First-principles data

PBE+D3(BJ) run on trigonal Sn2PtS4Se2 [P3m1] finished: V/N = 21.7 Å3/atom